When Nb₂MoCrN₄ [P6̄m2] is calculated with DFT (r2SCAN), the DOS near EF (about ±0.2 eV) is 0.453 states/eV per atom.

We ran MS-PBEl on DyRu2Si2 [I4/mmm] and found that its DOS near EF (about ±0.2 eV) is 1.342 states/eV per atom, its spin polarization near the Fermi level is -61.39 % and its largest local magnetic moment (spin contribution) is 4.564 Bohr magnetons. Experimentally, DyRu2Si2 (I4/mmm) has an ordered moment of 9.33 μB (for Dy).

We ran LAK on PbGe₃ [P3m1] and found that its DOS near EF (about ±0.2 eV) is 0.295 states/eV per atom.

We ran hybrid DFT (HSE06) on LaPt₂P [Cmmm] and found that its DOS near EF (about ±0.2 eV) is 0.381 states/eV per atom.